Q: What does DFT-r2SCAN give for Mg4ZnAl in I422 (remark: doubtful: the k-mesh, or the interpolation on it, may be too coarse)?
A: The lattice parameter a is 6.863 Å and the lattice parameter c is 5.156 Å.